DFT results

Task: estimate the r2SCAN+rVV10 result for MgBaH2F2 [Cmc21, orthorhombic].
Answer: theoretical band gap 4.43 eV